First-principles data

## NaCr5Se8 (C2/m), neutral Se(i), 28-atom supercell, referenced to the pure elements
hybrid DFT (HSE06) results
remark: doubtful: it includes the strain energy of another functional's geometry
defect formation energy: 1.36 eV

## FePd8 (I4/mmm), neutral Pd vacancy (next to 1 Fe and 11 Pd), 27-atom cell
DFT-PBEsol results
mean outward shift of the defect site's first shell of neighbours: -0.034 Å
largest shift of a host atom: 0.068 Å

## MoCoSi (F-43m)
PET-OMat-S (machine-learned potential) results
longitudinal speed of sound in a polycrystal: 6.100 km/s
transverse speed of sound in a polycrystal: 3.051 km/s
elastic Debye temperature: 420.6 K

## BaSr3Ni2H8 (Amm2)
hybrid DFT (HSE06) results
energy of formation: -0.44 eV/atom

## RhAu8 (I4/mmm), (001) slab, slab thickness = 4.1 Å
DFT-PBEsol results
remark: doubtful
density of states within about 0.2 eV of the Fermi level: 0.733 states/eV per atom

## LaNiGa3 (I-4m2)
MACE-MPA-0 (machine-learned potential) results
energy of formation: -0.57 eV/atom

## Ca3HfZr2N6 (C2/m), (100) slab, slab thickness = 7.0 Å
vdW-DF3-opt2 results
remark: doubtful: it includes the strain energy of another functional's geometry
surface energy: 1.21 J/m2

## Pt4AlGa (Pmc21)
MS-B86bl results
remark: doubtful: it includes the strain energy of another functional's geometry
energy of formation: -0.66 eV/atom